According to r²SCAN, a Zn atom (bonded to 3 O; 2.83 Å from the defect) at interstitial H (charge -1; as H on metal; nearest metals Zn at 1.6 Å, In at 1.9 Å, Zn at 2.7 Å, Zn at 2.8 Å and Zn at 2.8 Å) in amorphous In-Zn mixed oxide with a molar In-to-Zn ratio of 1:2 (remark: such values missed their lab check; a learned potential made the glass; the structure isn't a minimum in HSE06; usually not the lowest form at this charge) has a QCC C_Q for Zn-67 of 47.3 MHz and an asymmetry parameter of the nuclear quadrupole interaction of 0.28.
According to r²SCAN-D4//ωB97X-D3(BJ), the gas-phase dissociative ionization e⁻ + AcOMe → CH3OC(O)CH2⁺ (rearranged) + H + 2 e⁻ (parent molecule: methyl acetate) has a thermochemical threshold at 0 K of 12.52 eV.
At the GGA-PBEsol level, fcc Rh Σ3 (11-1)/(-1-15) [1-10] asymmetric tilt grain boundary (remark: not checked against measurements) shows a W_sep of 4.00 J m-2.
At the rev-vdW-DF2 level, the reaction Mo((CH3)3CN)2(N(CH3)2)2* → Mo((CH3)3CN)2(N(CH3)2)* + N(CH3)2* on Si-terminated tetragonal MoSi2(112) precovered with 15.7 Si per nm² (1.65 nm² cell) (remark: the surface itself rearranges; the layer rearranges into a lower form than its reference; the search may have missed a lower arrangement of the layer; the layer is metastable) shows a length of the breaking Mo-N bond in the transition state of 3.08 angstrom, a TS imaginary mode frequency with a frozen slab (absolute value) of 53 cm⁻¹, a net Bader charge of the adsorbate at the transition state of -1.14 e and a change in forward activation energy on including zero-point energy of 0.00 eV.
According to r²SCAN+rVV10, (cyclopentadienyl)indium adsorbed on clean (100) surface of TiN (supercell area of 1.16 nm²) (remark: its electronic state is in doubt) has an adsorption-induced change in cell dipole moment, positive with the positive end outward of 0.37 e Å, an adsorption-induced work function change of -0.59 eV, a zero-point energy (ZPE) contribution to the adsorption energy of 0.01 eV and an entropy change upon adsorption within the harmonic approximation, T = 250 °C, p = 1 bar of -153 J/(mol K).
At the ωB97M-V//ωB97X-D3(BJ) level, the gas-phase dissociation MoCp2Me2⁻ → MoCpMe2 + Cp⁻ (remark: not checked against measurements; a ground state's spin is unsure) shows a dissociation energy at 0 K of 2.01 eV.
According to DLPNO-CCSD(T)/CBS//B3LYP-D4 plus ωB97M-V/SMD solvation, Si-H bond cleavage in Si(SiH3)F2-H (Si cluster model) by aqueous HF (3 added explicit waters, c(etchant) = 1 mol/L, along the associative path) (remark: this method missed its lab check; the change with temperature is unreliable) has a base-10 logarithm of the per-bond Eyring rate in s⁻¹ at 80 °C and an etchant concentration of 1 mol L⁻¹ of 2.9.
At the HISS level, a substitutional Co impurity at the Zr site (CoZr) in monoclinic ZrO2 (N↑ − N↓ equivalent to 5 μB at q = 0 and 4 μB at q = -1) (remark: such barriers missed their lab check, and real ones can be far lower) shows a Marcus-theory energy barrier to electron capture, initial charge 0 of 1.78 eV.